Computed values

* an extra C atom in amorphous W2C, mean over cells, at the most stable site: r²SCAN (remark: a learned potential made the glass) distance from C to the nearest host atom 2.05 Å, nearest-neighbour count of C 5.3